DFT results

We ran an independent-particle absorption spectrum (PBE, shifted to HSE06's gap) on Ba3Er4O9 [R3, #146] (gap: HSE06, wavelength: 589, thickness: 500) and found that its Abbe number is 38.7. We ran an independent-particle absorption spectrum (r2SCAN, shifted to HSE06's gap) on LuYO3 [Cm, #8] (gap: HSE06, wavelength: 589, thickness: 500) and found that its Abbe number is 48.9. We ran an independent-particle absorption spectrum (r2SCAN+rVV10, shifted to HSE06's gap) on NaHS [P21/m, #11] (gap: HSE06, wavelength: 589, thickness: 500) and found that its Abbe number is 25.1. We ran an independent-particle absorption spectrum (r2SCAN+rVV10, shifted to HSE06's gap) on Tl2AgGaF6 [R-3, #148] (gap: HSE06, wavelength: 589, thickness: 500) and found that its Abbe number is 38.7. We ran an independent-particle absorption spectrum (r2SCAN, shifted to HSE06's gap) on NaAg(NO2)2 [Cm] (gap: HSE06, wavelength: 589, thickness: 500) and found that its Abbe number is 18.5. When FeScF6 [R-3, #148] (gap: HSE06, wavelength: 589, thickness: 500) is calculated with an independent-particle absorption spectrum (r2SCAN+U, shifted to HSE06's gap), the Abbe number is 48.1. We ran an independent-particle absorption spectrum (r2SCAN, shifted to HSE06's gap) on double perovskite Sr2ZnWO6 [P21/c, #14] (gap: HSE06, wavelength: 589, thickness: 500) and found that its Abbe number is 27.7. We ran an independent-particle absorption spectrum (r2SCAN, shifted to HSE06's gap) on K2NaAlH6 [Fm-3m, #225] (gap: HSE06, wavelength: 589, thickness: 500) and found that its Abbe number is 26.9.